crystal & space group & case & method & remark & E$_{form}$ [eV/atom] \\
\hline
Hg$_{4}$SeS$_{3}$ & Pmm2 & - & PET-OMat-S (machine-learned potential) & - & -0.1 \\
Ca$_{2}$ZrHfO$_{6}$ & R3m & - & GGA-PBE & - & -3.3 \\
Fe$_{2}$SSe & P4mm & freestanding sheet, 1L & LDA & doubtful: it includes the strain energy of another functional's geometry & -0.5 \\
Sn$_{4}$S$_{5}$Se$_{3}$ & Pm & freestanding sheet, 1L & PBE+D3(BJ) & - & -0.4 \\
HfPtS$_{2}$Se$_{2}$ & Pm & freestanding sheet, 1L & PBE+D3(BJ) & - & -0.8 \\
CoSnO$_{3}$ (cobalt metastannate) & R32 & - & GGA-PBEsol & - & -1.2 \\
AgNaTiO$_{3}$ & C2/c & - & GGA-PBEsol & - & -1.9 \\
Ag$_{3}$Pt & Pm$\bar{3}$m & - & GGA-PBEsol & - & 0.0 \\